r²SCAN run on La3Mg4Cd4Hf2Ta3O24 (1-10) surface [P1] finished: specific surface energy = 1.4 J m-2
r²SCAN run on SrTiN2 [P4/nmm] finished: ΔEf = -1.6 eV/atom
r²SCAN run on SrCe6O12 [R-3] finished: site magnetic moment (max.) = 0.33 Bohr magnetons, magnetic polarization J = 0.08 T, magnitude of the spin polarization at the Fermi level = 100 %, min(E_non-FM) − EFM = 5 meV per magnetic atom
r2SCAN+rVV10 run on CsK2LiBaMg3F12 [Cmcm] finished: ΔEf = -3.6 eV/atom
HSE06 run on Zn3BeAlAsS4 [C2] finished: calculated electronic band gap = 2.8 eV
r2SCANh run on CsBeSiH5 [C2/m] finished: magnetic moment = 0.0 Bohr magnetons per atom
HSE06 run on Rb2Mg3Mo6O16 [P-3m1] finished: calculated min. direct gap = 1.69 eV
r2SCAN+rVV10 run on Er2RhSi3 [Fmmm] finished: calculated density = 7.82 g/cc, energy relative to competing phases = 13 meV atom⁻¹, density of states at the Fermi energy = 0.28 per eV per atom
r²SCAN run on BaRh2Se4 (001) surface [P21/m] finished: specific surface energy = 0.6 J m-2
r²SCAN run on NiGe2O6 [Pnnm] finished: ΔEf = -1.5 eV/atom
DD-r2SCANH with spin-orbit coupling run on Tl2TiO5 [Pnma] finished: bandgap difference (lowest direct − fundamental, DD-r2SCANH) = 0.00 eV
r2SCAN+rVV10 run on LuZrBi2 [P-3m1] finished: ΔEf = -0.7 eV/atom
derived from HSE06, and from the study of doping limits (r2SCAN, against HSE06's band edges) run on NaZn2AlTe4 [I-4] finished: energy difference between the n-type and p-type doping limits = 0.60 eV
r²SCAN run on Mn2InN [P63/mmc] finished: ΔEf = -0.3 eV/atom
r²SCAN run on MnAl2B (001) surface [Pmmn] finished: specific surface energy = 1.2 J m-2
r2SCAN+rVV10 run on Cu2MoTe4 [I-42m] finished: ΔEf = -0.1 eV/atom
r2SCAN+rVV10 run on CaLa2SnO6 (010) surface [P21/c] finished: specific surface energy = 1.3 J m-2
r²SCAN run on Li18CaMg2Hf6Zr6N24 [P-3m1] finished: bulk modulus B0 = 152 GPa
RPBE run on YTh2GeSi4 (010) surface [Cmcm] (remark: on (010), next to Ge, Th and Y) finished: RPBE energy of N2 fragments coadsorbed on neighboring sites = -0.40 eV
r2SCAN+rVV10 run on LiNiBi [P63/mmc] finished: atomic volume = 17 Å³ per atom
HSE06+D3 run on WMo2Se2S12 [P312] finished: atomic volume = 23 Å³ per atom
r²SCAN run on YScSeS2 [Pnma] finished: ΔEf = -2.2 eV/atom
r²SCAN run on Si5O4Se6 [I-4] finished: calculated density = 2.69 g/cc, energy relative to competing phases = 56 meV atom⁻¹, crystal binding energy relative to isolated atoms = 4.79 eV/atom
r²SCAN run on BiSb2AsO6 [P-1] finished: atomic volume = 17 Å³ per atom
r²SCAN run on BaIrGa3 (010) surface [Imma] finished: specific surface energy = 0.8 J m-2
r²SCAN run on LiZr4O4N2 [P2/m] finished: bulk modulus B0 = 105 GPa
r2SCAN+rVV10, without spin-orbit coupling, averaged at 300 K, over all directions run on Na2SrTeI2 [P4/nmm] finished: mean hole effective mass mh* = 0.71 m0
GGA-PBEsol run on La5CuSb3 [P63/mcm] finished: shear elastic modulus = 26 GPa, Young's modulus = 68 GPa
r2SCAN+rVV10 run on V2Se9 [C2/c] finished: calculated density = 4.98 g/cc, energy relative to competing phases = -5 meV atom⁻¹, crystal binding energy relative to isolated atoms = 3.58 eV/atom
RPBE run on Sc2Ta4Al7 (0001) surface [R-3m] finished: DFT-RPBE adsorption energy E_ads of H = -0.36 eV
r²SCAN run on Pt3Sn5Ge [I-4m2], (102) surface finished: specific surface energy = 0.6 J m-2
r²SCAN run on BaAu2SnSe4 [I222] finished: calculated density = 6.73 g/cc, energy relative to competing phases = 17 meV atom⁻¹, crystal binding energy relative to isolated atoms = 3.61 eV/atom